First-principles data

| compound | case | method | remark | change in adsorption energy from the clean surface (positive if weaker) [eV] |
|---|---|---|---|---|
| O adatom on Mo(110) precovered with 6.8 O atoms per nm² | in-plane cell area 1.75 nm² | rev-vdW-DF2 | this method missed its lab check on clean surfaces; the clean surface's cell may differ in width | 0.39 |